{"formula": "IrAl", "sg": "Pm-3m", "case": "complex of one Al atom on an Ir site and one Ir vacancy", "xc": "RPBE", "remark": "the same calculation in r2SCAN missed its lab check on diffusion in compounds", "migration energy ΔE_m [eV]": 3.46, "migration energy referenced to the lowest-energy metastable state on the migration path [eV]": 2.78}
{"formula": "baddeleyite (ZrO2)", "case": "interstitial Au (Au_{i}) diffusion, path: the lowest for long-range travel within one plane, charge +3", "xc": "r2SCAN", "remark": "not checked against measurements", "migration energy ΔE_m [eV]": 3.76}
{"formula": "LuSi", "sg": "Cmcm", "case": "Lu on Si's site paired with one Si vacancy", "xc": "RPBE", "remark": "the same calculation in r2SCAN missed its lab check on diffusion in compounds", "energy barrier for migration in the a direction, E_m [eV]": 3.17, "sum of defect formation energy and migration barrier along a, stoichiometric crystal at 300 °C [eV]": 7.96, "migration energy E_m (∥ c) [eV]": 2.10, "E_a of diffusion along [001], formation energy included, stoichiometric material at 300 °C [eV]": 6.89, "E_m (∥ c) from the lowest metastable minimum on the path [eV]": 0.91}
{"formula": "Si adatom on Ru/Si-terminated Pnma Ru2Si(010)", "case": "without surface reconstruction", "xc": "r2SCAN", "remark": "this method missed its lab check on pure metals' adatoms; this ideal face wouldn't be stable in equilibrium", "activation energy for migration along [100] [eV]": 0.61, "migration energy barrier transverse to [100] [eV]": 1.58}
{"formula": "Al3V", "sg": "I4/mmm", "case": "native vanadium interstitial, D0_22 structure", "xc": "RPBE", "remark": "the same calculation in r2SCAN missed its lab check on diffusion in compounds; a lower path may exist", "migration barrier in the basal plane [eV]": 0.90, "E_a for diffusion in the a–b plane, formation energy included, stoichiometric material at 300 °C [eV]": 5.66, "migration energy E_m (∥ c) [eV]": 1.82, "E_a of diffusion along [001], formation energy included, stoichiometric material at 300 °C [eV]": 6.58}
{"formula": "Sc adatom on the Sc-terminated C15 Al2Sc(100) surface", "case": "bulk-terminated, minimum-surface-energy termination", "xc": "PBEsol", "remark": "the same calculation in r2SCAN missed its lab check on pure metals' adatoms; its lowest form is Sc on Al's site plus Al adatom; this ideal face wouldn't be stable in equilibrium", "activation energy for migration along the slower of two orthogonal surface axes [eV]": 1.57, "activation energy of diffusion, formation plus migration (along the slower of two perpendicular surface axes, stoichiometric crystal at 300 °C) [eV]": 2.12, "migration barrier counted from the lowest metastable state on its path (along the slower of two perpendicular surface axes) [eV]": 1.19, "hopping barrier in the faster of two perpendicular in-plane directions [eV]": 1.36, "activation energy of diffusion, formation plus migration (along the faster of two perpendicular surface axes, stoichiometric crystal at 300 °C) [eV]": 1.90, "migration barrier counted from the lowest metastable state on its path (along the faster of two perpendicular surface axes) [eV]": 0.98}
{"formula": "Hf2Si", "sg": "I4/mcm", "case": "Hf_{i} defect", "xc": "r2SCAN", "remark": "this method missed its lab check on diffusion in compounds; a lower path may exist", "migration barrier in the basal plane [eV]": 0.26, "E_a for diffusion in the a–b plane, formation energy included, stoichiometric material at 300 °C [eV]": 7.87, "migration energy E_m (∥ c) [eV]": 0.59, "E_a of diffusion along [001], formation energy included, stoichiometric material at 300 °C [eV]": 8.19}
{"formula": "Mo2N", "sg": "I41/amd", "case": "Ag migration by the vacancy mechanism, on Mo's site, paired with a vacancy of Mo", "xc": "r2SCAN", "remark": "not checked against measurements; the host's order may not be its lowest; the perfect host can distort, which makes this less sure; activation energies built on it missed their lab check", "E_m (3D) [eV]": 3.58, "peak energy of the highest impurity–vacancy exchange step, measured from the most strongly bound impurity–vacancy pair [eV]": 1.57}
{"formula": "cubic Sc2O3", "sg": "Ia-3", "case": "F migration by the interstitial mechanism, path: the lowest for long-range travel, charge -1", "xc": "r2SCAN", "remark": "not checked against measurements", "migration energy ΔE_m [eV]": 2.08, "migration volume (positive if pressure raises the barrier) [Å³]": 1.2, "lowest slope of migration energy vs. tensile biaxial strain in the (001) plane among hop orientations [meV/%]": -67, "maximum ∂E_m/∂ε_biax over orientations, (001) plane, tensile strain positive [meV/%]": 74, "(∂E_m/∂ε)_min over orientations, uniaxial stress along [110], tension positive [meV/%]": -25, "highest change in migration barrier per unit tensile strain over all orientations, uniaxial stress along [110] [meV/%]": 31}
{"formula": "Al adatom on Al-terminated L12 Al3Lu(110)", "case": "bulk-terminated, minimum-surface-energy termination", "xc": "r2SCAN", "remark": "this method missed its lab check on pure metals' adatoms; this ideal face wouldn't be stable in equilibrium", "activation energy for migration along [001] [eV]": 1.10, "migration energy barrier transverse to [001] [eV]": 0.93}
{"formula": "Ti2AlN", "sg": "P63/mmc", "case": "interstitial W (W_{i}) diffusion", "xc": "RPBE on r2SCAN geometries", "remark": "not checked against measurements; a lower, disordered structure isn't counted", "E_m in the (001) plane [eV]": 0.37, "upper limit on the migration energy for diffusion in all three dimensions [eV]": 8.02, "highest saddle-point energy along the W diffusion path relative to bulk W [eV]": 4.04}
{"formula": "Ti", "sg": "P63/mmc", "case": "vacancy-mediated migration of Cu, on the Ti sublattice, in a pair with one Ti vacancy", "xc": "r2SCAN", "remark": "not checked against measurements", "E_m in the (001) plane [eV]": 0.96, "upper limit on the migration energy for diffusion in all three dimensions [eV]": 1.16, "peak energy of the highest impurity–vacancy exchange step, measured from the most strongly bound impurity–vacancy pair [eV]": 0.96, "vacancy–solute binding energy, positive for attraction [eV]": 0.13}